Computed values

According to r²SCAN+rVV10, amorphous Al–Ta–Hf–La–O (31.2 at.% Al, 2.7 at.% Ta, 2.3 at.% Hf, 2.3 at.% La and 61.5 at.% O) (remark: a learned potential made the glass) has a ⟨Z*⟩ of Al of 2.84 e, a ⟨Z*⟩ of Hf of 4.51 e, a ⟨Z*⟩ of La of 4.03 e, a ⟨Z*⟩ of O of -1.98 e and a ⟨Z*⟩ of Ta of 5.17 e.
At the r²SCAN+rVV10 level, amorphous Na–O–Si (16.7 at.% Na, 58.3 at.% O and 25 at.% Si) (remark: a learned potential made the glass) shows a ⟨Z*⟩ of Na of 1.06 e, a ⟨Z*⟩ of O of -1.59 e and a ⟨Z*⟩ of Si of 3.01 e.
According to r²SCAN+rVV10, amorphous AsSe (atomic ratio As:Se = 31:69) (remark: a learned potential made the glass) has a ⟨Z*⟩ of As of 1.81 e and a ⟨Z*⟩ of Se of -0.81 e.
At the r²SCAN+rVV10 level, amorphous SbTeSe (atomic ratio Sb:Te:Se = 15:10:75) (remark: a learned potential made the glass) shows a ⟨Z*⟩ of Sb of 3.12 e, a ⟨Z*⟩ of Se of -0.85 e and a ⟨Z*⟩ of Te of 1.29 e.
According to r²SCAN+rVV10, amorphous Al–Hf–O–N (21.3 at.% Al, 16.1 at.% Hf, 59.5 at.% O and 3.1 at.% N) (remark: a learned potential made the glass) has a ⟨Z*⟩ of Al of 2.92 e, a ⟨Z*⟩ of Hf of 4.67 e, a ⟨Z*⟩ of N of -2.63 e and a ⟨Z*⟩ of O of -2.17 e.
At the r²SCAN+rVV10 level, amorphous In–Hf–Ga–O (28.8 at.% In, 7.7 at.% Hf, 1.9 at.% Ga and 61.5 at.% O) (remark: a learned potential made the glass) shows a ⟨Z*⟩ of Ga of 3.01 e, a ⟨Z*⟩ of Hf of 4.86 e, a ⟨Z*⟩ of In of 3.31 e and a ⟨Z*⟩ of O of -2.25 e.
At the r²SCAN+rVV10 level, an amorphous solid of 55.0% N, 45.0% Si by atoms, at 2.8 g/cm³ (remark: a learned potential made the glass) shows a ⟨Z*⟩ of N of -2.55 e and a ⟨Z*⟩ of Si of 3.12 e.
At the r²SCAN+rVV10 level, amorphous Ta38Al31Hf31 oxide (remark: a learned potential made the glass) shows a ⟨Z*⟩ of Al of 3.14 e, a ⟨Z*⟩ of Hf of 4.96 e, a ⟨Z*⟩ of O of -2.28 e and a ⟨Z*⟩ of Ta of 5.62 e.
At the r²SCAN+rVV10 level, amorphous Si–O–Sr (24.1 at.% Si, 62 at.% O and 13.9 at.% Sr) (remark: a learned potential made the glass) shows a ⟨Z*⟩ of O of -1.73 e, a ⟨Z*⟩ of Si of 3.06 e and a ⟨Z*⟩ of Sr of 2.41 e.
According to r²SCAN+rVV10, amorphous Hf53Al25Zr22 oxide (remark: a learned potential made the glass) has a ⟨Z*⟩ of Al of 3.05 e, a ⟨Z*⟩ of Hf of 4.94 e, a ⟨Z*⟩ of O of -2.39 e and a ⟨Z*⟩ of Zr of 5.00 e.
According to r²SCAN+rVV10, amorphous Hf oxynitride with 43% N (remark: a learned potential made the glass) has a ⟨Z*⟩ of Hf of 4.90 e, a ⟨Z*⟩ of N of -3.33 e and a ⟨Z*⟩ of O of -2.72 e.
According to r²SCAN+rVV10, amorphous Ta74Ge26 oxide (remark: a learned potential made the glass) has a ⟨Z*⟩ of Ge of 3.97 e, a ⟨Z*⟩ of O of -2.33 e and a ⟨Z*⟩ of Ta of 6.04 e.